r²SCAN gives a neutral Si vacancy (site 5 of 5) in SiC (space group Cm) (30-atom cell, Si-rich) a defect formation enthalpy ΔH$_{f}$ of 1.28 eV.
DFT-LDA predicts that neutral antisite Ag on the Bi sublattice (Ag$_{\mathrm{Bi}}$) in rhombohedral silver bismuth selenide (28-atom cell, μ$_{i}$ = μ$_{i}$(pure element)) (remark: doubtful: it includes the strain energy of another functional's geometry) has a defect formation enthalpy ΔH$_{f}$ of 1.17 eV.
MACE-MPA-0 (machine-learned potential) predicts that a neutral missing Ge atom (V$_{\mathrm{Ge}}$) in lanthanum aluminum germanide (LaAlGe) (space group I4$_{1}$md) (30-atom cell, μ$_{i}$ = μ$_{i}$(pure element)) has a defect formation enthalpy ΔH$_{f}$ of 1.80 eV.
GGA-PBEsol gives a neutral Li-on-In antisite in Li3InGa (space group R3m) (35-atom cell, from the pure elements) a defect formation enthalpy ΔH$_{f}$ of 0.65 eV.
GGA-PBE gives a neutral missing Sc atom (V$_{\mathrm{Sc}}$) (site 1 of 2) in In2 N5 Sc3 (space group R$\bar{3}$m) (30-atom cell, μ$_{i}$ = μ$_{i}$(pure element)) a defect formation enthalpy ΔH$_{f}$ of 8.90 eV.
SevenNet-l3i5 (machine-learned potential) gives a neutral missing Cd atom (V$_{\mathrm{Cd}}$) in hexagonal cadmium selenide (36-atom supercell, Cd-rich conditions) a defect formation enthalpy ΔH$_{f}$ of 2.65 eV.
PET-OMat-S (machine-learned potential) gives a neutral Al vacancy in GaAlP2 (space group R3m) (28-atom cell, from the pure elements) a defect formation enthalpy ΔH$_{f}$ of 2.85 eV.
GGA-PBEsol predicts that neutral antisite Bi on the vanadium sublattice (Bi$_{\mathrm{V}}$) in tetragonal scheelite bismuth vanadate (24-atom cell, μ$_{i}$ = μ$_{i}$(pure element)) (remark: doubtful) has a defect formation enthalpy ΔH$_{f}$ of 6.65 eV.
r²SCAN gives a neutral missing Sc atom (V$_{\mathrm{Sc}}$) in Cu1 O1 Sc1 Te1 (space group Pmm2) (32-atom cell, μ$_{i}$ = μ$_{i}$(pure element)) (remark: doubtful: it includes the strain energy of another functional's geometry) a defect formation enthalpy ΔH$_{f}$ of 5.72 eV.
r²SCAN predicts that a neutral missing Ti atom (V$_{\mathrm{Ti}}$) in half-Heusler titanium cobalt antimonide (24-atom cell, μ$_{i}$ = μ$_{i}$(pure element)) has a defect formation enthalpy ΔH$_{f}$ of 3.71 eV.
SevenNet-0 (machine-learned potential) predicts that a neutral missing B atom (V$_{\mathrm{B}}$) in hexagonal rhenium diboride (space group P6$_{3}$/mmc) (54-atom supercell, Re-rich conditions) has a defect formation enthalpy ΔH$_{f}$ of 0.63 eV.
optB88-vdW predicts that a neutral missing P atom (V$_{\mathrm{P}}$) (next to 2 In and 4 Y) in In1 P4 Y3 (space group Pm$\bar{3}$m) (32-atom cell, μ$_{i}$ = μ$_{i}$(pure element)) (remark: doubtful: it includes the strain energy of another functional's geometry) has a defect formation enthalpy ΔH$_{f}$ of 1.86 eV.
PET-OMAD-S (machine-learned potential) gives a neutral missing Si atom (V$_{\mathrm{Si}}$) (next to 5 Si, 2 Ta and 3 W) in Si8 Ta1 W3 (space group Fmmm) (24-atom cell, μ$_{i}$ = μ$_{i}$(pure element)) a defect formation enthalpy ΔH$_{f}$ of 2.53 eV.
r²SCAN predicts that a neutral missing Sb atom (V$_{\mathrm{Sb}}$) in a sheet of Bi1 S3 Sb1 (20-atom cell, μ$_{i}$ = μ$_{i}$(pure element)) has a defect formation enthalpy ΔH$_{f}$ of 3.12 eV.
RPBE predicts that a neutral Sn vacancy in Ag6InSn (space group Pmm2) (32-atom cell, from the pure elements) (remark: doubtful: it includes the strain energy of another functional's geometry) has a defect formation enthalpy ΔH$_{f}$ of -0.83 eV.
RPBE gives a neutral N vacancy (next to 4 Hf and 2 Nb) in Hf3NbN4 (space group Pm-3m) (32-atom cell, from the pure elements) (remark: doubtful: it includes the strain energy of another functional's geometry) a defect formation enthalpy ΔH$_{f}$ of 2.10 eV.